Compound; Space group; System; Functional; Result
Ti3Se; I-4; -; PBEsol+DMFT at 600 K with a fixed double counting, paramagnetic; "energy gap from paramagnetic DMFT 0.0 eV; DMFT quasiparticle mass enhancement m*/mb 1.20; coefficient of the T-linear electronic heat capacity per formula unit in DMFT 9.5 mJ/(mol K²); largest DMFT instantaneous local moment m_inst along the spin quantisation axis 1.67 μ_B; maximum persistent local magnetic moment along one axis in the paramagnetic state (DMFT) 0.17 μ_B"
Ba2Ru3O10; C2/m; double counting: fixed, bands: r2scan, kelvin: 600; r2SCAN+DMFT at 600 K with a fixed double counting, paramagnetic; "energy gap from paramagnetic DMFT 0.0 eV; maximum persistent local magnetic moment along one axis in the paramagnetic state (DMFT) 1.42 μ_B; largest DMFT instantaneous local moment m_inst along the spin quantisation axis 2.07 μ_B"
TaNi; R-3m; -; PBEsol+DMFT at 600 K with a fixed double counting, paramagnetic; "energy gap from paramagnetic DMFT 0.0 eV; DMFT quasiparticle mass enhancement m*/mb 1.15; coefficient of the T-linear electronic heat capacity per formula unit in DMFT 6.3 mJ/(mol K²); largest DMFT instantaneous local moment m_inst along the spin quantisation axis 1.07 μ_B; maximum persistent local magnetic moment along one axis in the paramagnetic state (DMFT) 0.10 μ_B"
Ti2NbPd; Fm-3m; double counting: fixed, bands: pbesol, kelvin: 600; PBEsol+DMFT at 600 K with a fixed double counting, paramagnetic; "energy gap from paramagnetic DMFT 0.0 eV; DMFT quasiparticle mass enhancement m*/mb 1.14; coefficient of the T-linear electronic heat capacity per formula unit in DMFT 13.6 mJ/(mol K²); long-time μ_loc (DMFT) 0.21 μ_B; DMFT instantaneous local magnetic moment 1.765 μ_B"